DFT results

We ran r2SCAN meta-GGA on BeGeP2 (space group #33) and found that its lattice thermal conductivity along the most conductive direction at 300 K (BTE, r2SCAN) is 52.72 W/m-K and its r2SCAN gain in phonon thermal conductivity at 300 K with all elements monoisotopic is 19.0 %. When CsAsO3 (space group #14) is calculated with r2SCAN meta-GGA, the lattice thermal conductivity along the most conductive direction at 300 K (BTE, r2SCAN) is 1.49 W/m-K. When CaRe2N4 (space group #58) (temperature: 300) is calculated with r2SCAN meta-GGA, the lattice thermal conductivity along the most conductive direction at 300 K (BTE, r2SCAN) is 34.49 W/m-K, the r2SCAN-BTE orientationally averaged lattice thermal conductivity at 300 K in the isotopically pure limit is 25.16 W/m-K, the 4-phonon to total scattering rate ratio for heat-carrying modes (phonon BTE, r2SCAN, 300 K) is 4.2 %, the Λ_50 at 300 K (phonon BTE, r2SCAN) is 59.3 nm, the κ_lat along the a axis at 300 K from the phonon Boltzmann equation in r2SCAN is 5.31 W/m-K and the b-axis κ_l at T = 300 K obtained by solving the BTE with the r²SCAN functional is 34.07 W/m-K. When Zn2VN3 (space group #44) (temperature: 300) is calculated with r2SCAN meta-GGA, the lattice thermal conductivity along the most conductive direction at 300 K (BTE, r2SCAN) is 43.13 W/m-K, the r2SCAN-BTE orientationally averaged lattice thermal conductivity at 300 K in the isotopically pure limit is 38.74 W/m-K, the 4-phonon to total scattering rate ratio for heat-carrying modes (phonon BTE, r2SCAN, 300 K) is 6.6 %, the Λ_50 at 300 K (phonon BTE, r2SCAN) is 240.7 nm, the κ_lat along the a axis at 300 K from the phonon Boltzmann equation in r2SCAN is 43.13 W/m-K and the b-axis κ_l at T = 300 K obtained by solving the BTE with the r²SCAN functional is 33.54 W/m-K. When Be4GeTe5 (space group P3m1) (temperature: 300) is calculated with r2SCAN+rVV10, the lattice thermal conductivity along the most conductive direction at 300 K (BTE, r2SCAN) is 17.25 W/m-K, the r2SCAN-BTE orientationally averaged lattice thermal conductivity at 300 K in the isotopically pure limit is 15.17 W/m-K, the 4-phonon to total scattering rate ratio for heat-carrying modes (phonon BTE, r2SCAN, 300 K) is 12.0 %, the Λ_50 at 300 K (phonon BTE, r2SCAN) is 51.4 nm, the κ_lat along the a axis at 300 K from the phonon Boltzmann equation in r2SCAN is 17.25 W/m-K and the b-axis κ_l at T = 300 K obtained by solving the BTE with the r²SCAN functional is 17.25 W/m-K. When GaP3N6 (space group P1) (temperature: 300) is calculated with r2SCAN meta-GGA, the lattice thermal conductivity along the most conductive direction at 300 K (BTE, r2SCAN) is 53.56 W/m-K, the r2SCAN-BTE orientationally averaged lattice thermal conductivity at 300 K in the isotopically pure limit is 49.21 W/m-K, the 4-phonon to total scattering rate ratio for heat-carrying modes (phonon BTE, r2SCAN, 300 K) is 4.1 %, the Λ_50 at 300 K (phonon BTE, r2SCAN) is 381.8 nm, the κ_lat along the a axis at 300 K from the phonon Boltzmann equation in r2SCAN is 45.03 W/m-K and the b-axis κ_l at T = 300 K obtained by solving the BTE with the r²SCAN functional is 44.94 W/m-K. When GaAsO4 (space group Cmmm) (temperature: 300) is calculated with r2SCAN meta-GGA, the lattice thermal conductivity along the most conductive direction at 300 K (BTE, r2SCAN) is 41.34 W/m-K, the r2SCAN-BTE orientationally averaged lattice thermal conductivity at 300 K in the isotopically pure limit is 30.83 W/m-K, the 4-phonon to total scattering rate ratio for heat-carrying modes (phonon BTE, r2SCAN, 300 K) is 8.4 %, the Λ_50 at 300 K (phonon BTE, r2SCAN) is 49.2 nm, the κ_lat along the a axis at 300 K from the phonon Boltzmann equation in r2SCAN is 13.54 W/m-K and the b-axis κ_l at T = 300 K obtained by solving the BTE with the r²SCAN functional is 36.68 W/m-K. When CaTa2O4 (space group #57) (temperature: 300) is calculated with r2SCAN meta-GGA, the lattice thermal conductivity along the most conductive direction at 300 K (BTE, r2SCAN) is 47.07 W/m-K, the r2SCAN-BTE orientationally averaged lattice thermal conductivity at 300 K in the isotopically pure limit is 35.43 W/m-K, the 4-phonon to total scattering rate ratio for heat-carrying modes (phonon BTE, r2SCAN, 300 K) is 3.0 %, the Λ_50 at 300 K (phonon BTE, r2SCAN) is 96.6 nm, the κ_lat along the a axis at 300 K from the phonon Boltzmann equation in r2SCAN is 46.33 W/m-K and the b-axis κ_l at T = 300 K obtained by solving the BTE with the r²SCAN functional is 11.03 W/m-K. When MoBO3 (space group #167) (temperature: 300) is calculated with r2SCAN meta-GGA (remark: without scattering by spins), the lattice thermal conductivity along the most conductive direction at 300 K (BTE, r2SCAN) is 34.18 W/m-K, the r2SCAN-BTE orientationally averaged lattice thermal conductivity at 300 K in the isotopically pure limit is 35.40 W/m-K, the κ_lat along the a axis at 300 K from the phonon Boltzmann equation in r2SCAN is 34.18 W/m-K, the b-axis κ_l at T = 300 K obtained by solving the BTE with the r²SCAN functional is 34.18 W/m-K and the c-axis lattice thermal conductivity at 300 K from the Boltzmann transport equation with r2SCAN is 30.61 W/m-K. When Rb4KTlCd2Ga2Se8 (space group #7) is calculated with r2SCAN meta-GGA, the lattice thermal conductivity along the most conductive direction at 300 K (BTE, r2SCAN) is 0.33 W/m-K. We ran r2SCAN+rVV10 on AgCdGaTe3 (space group #8) and found that its lattice thermal conductivity along the most conductive direction at 300 K (BTE, r2SCAN) is 1.88 W/m-K. When CuTaWSe4 (space group #31) (temperature: 300) is calculated with r2SCAN meta-GGA, the lattice thermal conductivity along the most conductive direction at 300 K (BTE, r2SCAN) is 13.06 W/m-K, the r2SCAN-BTE orientationally averaged lattice thermal conductivity at 300 K in the isotopically pure limit is 9.85 W/m-K, the 4-phonon to total scattering rate ratio for heat-carrying modes (phonon BTE, r2SCAN, 300 K) is 5.0 %, the Λ_50 at 300 K (phonon BTE, r2SCAN) is 131.6 nm, the κ_lat along the a axis at 300 K from the phonon Boltzmann equation in r2SCAN is 13.06 W/m-K and the b-axis κ_l at T = 300 K obtained by solving the BTE with the r²SCAN functional is 12.44 W/m-K. When beryllium imide (BeNH) (space group #129) (temperature: 300) is calculated with r2SCAN+rVV10, the lattice thermal conductivity along the most conductive direction at 300 K (BTE, r2SCAN) is 116.18 W/m-K, the r2SCAN-BTE orientationally averaged lattice thermal conductivity at 300 K in the isotopically pure limit is 80.58 W/m-K, the 4-phonon to total scattering rate ratio for heat-carrying modes (phonon BTE, r2SCAN, 300 K) is 15.0 %, the Λ_50 at 300 K (phonon BTE, r2SCAN) is 79.9 nm, the κ_lat along the a axis at 300 K from the phonon Boltzmann equation in r2SCAN is 116.18 W/m-K and the b-axis κ_l at T = 300 K obtained by solving the BTE with the r²SCAN functional is 116.18 W/m-K. We ran r2SCAN+rVV10 on PbPtSe3 (space group #148) and found that its lattice thermal conductivity along the most conductive direction at 300 K (BTE, r2SCAN) is 2.71 W/m-K. When ScMo(BO3)2 (space group #148) (temperature: 300) is calculated with r2SCAN meta-GGA (remark: without scattering by spins), the lattice thermal conductivity along the most conductive direction at 300 K (BTE, r2SCAN) is 22.72 W/m-K, the r2SCAN-BTE orientationally averaged lattice thermal conductivity at 300 K in the isotopically pure limit is 21.84 W/m-K, the κ_lat along the a axis at 300 K from the phonon Boltzmann equation in r2SCAN is 22.72 W/m-K, the b-axis κ_l at T = 300 K obtained by solving the BTE with the r²SCAN functional is 22.72 W/m-K and the c-axis lattice thermal conductivity at 300 K from the Boltzmann transport equation with r2SCAN is 17.71 W/m-K. We ran r2SCAN+rVV10 on Mg3VS4 (space group #139) (temperature: 300, grain: 20) (remark: without scattering by spins) and found that its lattice thermal conductivity along the most conductive direction at 300 K (BTE, r2SCAN) is 21.09 W/m-K, its r2SCAN-BTE orientationally averaged lattice thermal conductivity at 300 K in the isotopically pure limit is 20.36 W/m-K, its κ_lat along the a axis at 300 K from the phonon Boltzmann equation in r2SCAN is 21.09 W/m-K, its b-axis κ_l at T = 300 K obtained by solving the BTE with the r²SCAN functional is 21.09 W/m-K and its c-axis lattice thermal conductivity at 300 K from the Boltzmann transport equation with r2SCAN is 17.24 W/m-K.